Simulation summary

crystal	symmetry	case	method	remark	result
TiAlN2 (titanium aluminum nitride)	I41/amd, #141	argon trapped by the nitrogen vacancy, Ar next to 3 Al, 3 Ti and 10 N, vacancy formation included, Ar from Ar gas, removed N referenced to the pure element	r²SCAN	not checked against measurements	solution energy (without zero-point energy) 12.39 eV; solution energy (with zero-point energy) 12.45 eV
interstitial Zn in amorphous Ta3N5	-	defect charge +2, E_F at mid-gap, mean over cells (lowest-energy site in each)	r2SCAN+rVV10 on r2SCAN geometries	not checked against measurements; a learned potential made the glass	solution energy (against bulk Zn) -1.76 eV; solution energy (against a free Zn atom) -3.45 eV
AuAl2 intermetallic	Fm-3m, #225	Ni at the Al position	RPBE on r2SCAN geometries	not checked against measurements	solution energy (against bulk Ni and bulk Al) 0.96 eV
TiSi2 (titanium silicide)	Cmcm, #63	Be at the Ti position, chemical potentials bounded by the elemental phases or spontaneous vacancy formation, competing compounds not considered	PBEsol on r2SCAN geometries	not checked against measurements	solution energy (Ti-rich, Be from bulk Be) 3.87 eV; solution energy (Si-rich, Be from bulk Be) 1.86 eV
Ti5Si3 (titanium silicide)	P63/mcm, #193	boron trapped by the silicon vacancy, B coordinated by 9 Ti, vacancy formation energy included, B from B2H6 releasing H2, removed Si referenced to elemental Si	PBEsol on rescaled r2SCAN geometries	not checked against measurements	solution energy (without zero-point energy) 1.40 eV; solution energy (with zero-point energy from r2SCAN) 1.04 eV
RhSi (rhodium silicide)	Pnma, #62	Li at the Rh position	r²SCAN	not checked against measurements	solution energy (against bulk Li and bulk Rh) 1.68 eV
interstitial Mo in amorphous ZrO2	-	defect charge +6, E_F at mid-gap, mean over cells (lowest-energy site in each)	r²SCAN	not checked against measurements; a learned potential made the glass	solution energy (against bulk Mo) 0.63 eV; solution energy (against a free Mo atom) -4.98 eV
WN (tungsten nitride)	Pm-3m, #221	Zr at the W position, chemical potentials bounded by the elemental phases or spontaneous vacancy formation, competing compounds not considered	RPBE on r2SCAN geometries	not checked against measurements	solution energy (W-rich, Zr from bulk Zr) -0.80 eV; solution energy (N-rich, Zr from bulk Zr) -1.28 eV
MoSi2 (molybdenum silicide)	I4/mmm, #139	Ir at the Si position, chemical potentials bounded by the elemental phases or spontaneous vacancy formation, competing compounds not considered	RPBE on r2SCAN geometries	not checked against measurements; may not be converged with the cell's size	solution energy (Mo-rich, Ir from bulk Ir) 2.15 eV; solution energy (Si-rich, Ir from bulk Ir) 2.84 eV
As2Se3 glass	-	one CO2 molecule, deepest energy well in a single cell, centered 2.54 Å from the closest atom of the undisturbed matrix, with a closest contact of 2.93 Å between O and As	r2SCAN+rVV10	not checked against measurements; a learned potential made the glass	solution energy (from the free gas, negative if bound) -0.20 eV; zero-point correction to the solution energy 0.02 eV
Ni2Al3 intermetallic	P-3m1, #164	P at an interstitial site, P at its most stable position, relative to P2 gas	r2SCAN+rVV10 on rescaled r2SCAN geometries	not checked against measurements	solution energy (without zero-point energy) -0.34 eV; solution energy (with zero-point energy from r2SCAN) -0.31 eV
MoP (molybdenum phosphide)	P-6m2, #187	Pt at the P position, chemical potentials bounded by the elemental phases or spontaneous vacancy formation, competing compounds not considered	PBEsol on r2SCAN geometries	not checked against measurements	solution energy (Mo-rich, Pt from bulk Pt) 1.68 eV; solution energy (P-rich, Pt from bulk Pt) 3.20 eV